Computed values

| Compound | Space group | Functional | Remark | Result |
|---|---|---|---|---|
| HfBa2O4 | I4/mmm | r2SCAN meta-GGA | - | ΔHf -3.4 eV/atom |
| Immm Ti3B4(001) on R-3m NaHF2(01-12) | - | r²SCAN+rVV10 | this method failed a lab check: work of separation | work of separation (WoS) 0.562 J m-2 |
| amorphous HfxSi1−xO2 (x = 0.7)/4H-SiC interface | - | r2SCAN meta-GGA | a learned potential made the glass | insulator density 6.66 g cm⁻³; electronic dielectric constant of the gate insulator 3.37 |
| CaCd2As2(0001)/TlSbTe2(0001) heterointerface | - | r²SCAN+rVV10 with HSE06 band edges | - | valence band discontinuity ΔEv (positive if higher in the film) -0.164 eV; conduction band discontinuity ΔEc (positive if higher in the film) 0.630 eV |
| Mo(111)/monolayer PtS2 | - | r²SCAN+rVV10 with HSE06 band edges | the sheet didn't stay whole; this method failed a lab check: a barrier's change between two contacts, against spectra | Schottky barrier to the conduction band 1.50 eV; Schottky barrier to the valence band 1.16 eV |
| I4/mcm CoSn2(101) on P63/mmc Ru(10-11), fit 2 | - | r²SCAN+rVV10 | - | work of separation (WoS) 3.74 J m-2; minimum atom–atom distance between film and substrate 2.58 Å; work function difference (film minus the substrate) -0.613 eV |
| Ta3Si on amorphous HfO2 | - | r2SCAN meta-GGA | a learned potential made the glass | Φm,vac (separated metal slab) 3.97 eV; W_sep (unrelaxed) 2.60 J m-2 |
| SrTl(100) grown on HfC(100) | - | r²SCAN+rVV10 | - | work of separation (WoS) 1.46 J m-2; minimum atom–atom distance between film and substrate 2.35 Å; work function difference (film minus the substrate) -0.303 eV |
| WP2(021)/InGaSb2(100) [zincblende (110)] interface | - | r²SCAN+rVV10 with HSE06 band edges | this method failed a lab check: a barrier's change between two metals on one substrate | Schottky barrier to the conduction band -0.120 eV; Schottky barrier to the valence band 0.232 eV |
| CuRhO2(10-14)/AlP(110) heterointerface | - | r²SCAN+rVV10 with HSE06 band edges | - | valence band discontinuity ΔEv (positive if higher in the film) -0.261 eV; conduction band discontinuity ΔEc (positive if higher in the film) -0.235 eV |
| IrTe2/monolayer arsenene | - | r²SCAN+rVV10 with HSE06 band edges | this method failed a lab check: a barrier's change between two contacts, against spectra | Schottky barrier to the conduction band 0.961 eV; Schottky barrier to the valence band 1.14 eV |
| I-42m Ag2ZnSnS4(110) on I-42d CuAlTe2(001) | - | r²SCAN+rVV10 with HSE06 band edges | - | valence band discontinuity ΔEv (positive if higher in the film) -0.276 eV; conduction band discontinuity ΔEc (positive if higher in the film) -1.06 eV |